crystal & case & functional & remark & removal energy of the most easily removed site found, with surface species providing any ligands [eV] \\
\hline
AlN(0001), with three F for every four top Al atoms, after replacing 2.0 N per nm² by 3 F each & removal of one surface atom as AlF3(g), 1.00 nm² cell & HSE06//r²SCAN+rVV10 & not checked against measurements; a rebuilt layer, which a real surface needn't reach; an upper bound; the polar slab has an unscreened field & 3.25 \\
F-covered Si(111) at 1.3 F atoms/nm², starting from the clean (2×2) reconstruction with adatoms and rest atoms & removal of one surface atom as SiF(g), surface area of 1.53 nm² per cell & HSE06//r²SCAN+rVV10 & not checked against measurements; an upper bound & 4.34 \\
GaN(0001), with OH on three in four of the top Ga atoms and H2O on the rest, after adsorbing 7.6 HCl per nm² & removal of one surface atom as NH3(g), 1.05 nm² cell & r²SCAN+rVV10 & not checked against measurements; a rebuilt layer, which a real surface needn't reach; an upper bound; the polar slab has an unscreened field; the starting surface has a lower form & 1.72 \\
4H-SiC(000-1), with one H on each top C atom & removal of one surface atom as Si(g), 0.98 nm² cell & rev-vdW-DF2//r²SCAN+rVV10 & not checked against measurements; an upper bound; on the hexagonally stacked one of this polytype's two terraces & 12.36 \\
restructured clean m-ZrO$_2$(001) after adsorption of 11.2 HCl molecules per nm² & removal of one surface atom as H2O(g), surface area of 1.07 nm² per cell & RPBE//r²SCAN+rVV10 & not checked against measurements; a rebuilt layer, which a real surface needn't reach; an upper bound & 0.49 \\